{"formula": "Li2InBiCl6", "sg": "R-3", "xc": "r²SCAN", "computed band gap [eV]": 3.23}
{"formula": "ScNbSn", "sg": "P4/nmm", "case": "on the lattice of ScNbGe", "xc": "r²SCAN", "mean distance to the nearest neighbour [Å]": 2.792, "mean distance from the Sn site to its 9 nearest neighbours [Å]": 2.827}
{"formula": "BaZnGe", "sg": "P-6m2", "xc": "PET-OMat-S (machine-learned potential)", "lowest optical phonon at the zone centre (negative if imaginary) [cm⁻¹]": 82.08}
{"formula": "InAl5Sb6", "sg": "C222", "xc": "PET-OMAD-S (machine-learned potential)", "bulk modulus [GPa]": 50}
{"formula": "CaF2-type PtAl2", "case": "-3.6% uniaxial strain along [001], other dimensions held", "xc": "HSE", "remark": "without LO-TO splitting", "highest zone-center phonon frequency [cm⁻¹]": 339}
{"formula": "Mg2Cd2ZnS5", "sg": "I-4m2", "xc": "GGA-PBEsol", "volume [Å³ per atom]": 22.7}
{"formula": "V6CoSe2", "sg": "P-62m", "xc": "HSE", "density of states within about 0.2 eV of the Fermi level [states/eV per atom]": 0.534}
{"formula": "Ni3PdC", "sg": "Pm-3m", "xc": "HSE", "computed band gap [eV]": 0.00}
{"formula": "Ga5AlP4Sb2", "sg": "Pmm2", "xc": "r²SCAN", "formation energy [eV per atom]": -0.40}
{"formula": "Pt2Te", "sg": "P63/mmc", "case": "+1.5% uniaxial strain along [1-100]", "xc": "HSE", "density of states within about 0.2 eV of the Fermi level [states/eV per atom]": 0.409, "energy relative to the unstrained cell [meV/atom]": 1.559, "uniaxial stress, positive in tension [GPa]": 1.725}
{"formula": "MoRh2", "sg": "Cmcm", "xc": "SevenNet-l3i5 (machine-learned potential)", "volume [Å³ per atom]": 14.8}
{"formula": "Li2LaAgI6", "sg": "P-3m1", "xc": "r²SCAN", "mean electronic relative permittivity": 2.839, "long-wavelength refractive index (mean over directions)": 1.685, "birefringence (extraordinary less ordinary index)": 0.069}
{"formula": "Sn2ZnSSe2", "sg": "P3m1", "xc": "M06-SX", "computed smallest direct gap [eV]": 1.256}
{"formula": "Pd2Si", "sg": "Fm-3m", "xc": "HSE", "formation energy [eV per atom]": -0.75, "measured": "Pd2Si (P-62m): formation enthalpy -240.2 kJ/mol"}
{"formula": "Bi2Sb4O8Se", "sg": "P-1", "case": "on the lattice of Bi2Sb4O8S", "xc": "MACE-MPA-0 (machine-learned potential)", "lowest optical phonon at the zone centre (negative if imaginary) [cm⁻¹]": -31.71}
{"formula": "ScZn2SbO6", "sg": "R3", "case": "+3.6% uniaxial strain along [0001], other dimensions held", "xc": "r²SCAN", "remark": "without LO-TO splitting", "highest zone-center phonon frequency [cm⁻¹]": 689}
{"formula": "Sr2SnI6", "sg": "C2/m", "xc": "PET-OMat-S+D3(BJ) (machine-learned potential)", "volume [Å³ per atom]": 43.4}
{"formula": "HfCo2Cu", "sg": "P4/mmm", "xc": "HSE", "density of states within about 0.2 eV of the Fermi level [states/eV per atom]": 0.203, "spin polarisation near the Fermi level [%]": -18.74, "largest spin moment on one atom [μB]": 1.093}
{"formula": "Ag2TaAsO6", "sg": "P-1", "xc": "SevenNet-l3i5 (machine-learned potential)", "lowest optical phonon at the zone centre (negative if imaginary) [cm⁻¹]": 33.69}
{"formula": "AgAl", "sg": "Pmmn", "xc": "SCAN", "density of states within about 0.4 eV of the Fermi level [states/eV per atom]": 0.239}
{"formula": "AgSbO3", "sg": "C2/m", "xc": "GGA-PBEsol", "shear modulus (Hill average) [GPa]": 24.92, "Young's modulus (Hill average) [GPa]": 68.72, "Poisson's ratio (Hill average)": 0.379, "longitudinal speed of sound in a polycrystal [km/s]": 4.406, "transverse speed of sound in a polycrystal [km/s]": 1.947, "elastic Debye temperature [K]": 271.3}
{"formula": "Ba2TaS2Se2", "sg": "I4/mmm", "xc": "PBEsol+SOC", "computed band gap [eV]": 0.00}
{"formula": "Ti6Mn3TlIn2", "sg": "Cmmm", "xc": "DFT-LDA", "volume [Å³ per atom]": 15.3}
{"formula": "LaAuZnGa2", "sg": "I-4m2", "case": "on the lattice of LaCuZnGa2", "xc": "r²SCAN", "resistivity times mean free path, ρλ (along c) [10⁻¹⁶ Ω m²]": 11.20}